Computed values

We ran HSE06 on chalcopyrite AgAlS2 and found that its HSE06 hole complexity factor is 5.1, its smallest eigenvalue of the HSE06 hole effective mass tensor is 1.71 mₑ, its largest eigenvalue of the HSE06 hole effective mass tensor is 2.85 mₑ, its minimum vertical separation between the two highest valence bands near the VBM (HSE06) is 0.25 eV, its assured hole Fermi surface complexity factor (HSE06) is 1.2 and its assured HSE06 hole DOS effective mass is 2.22 mₑ.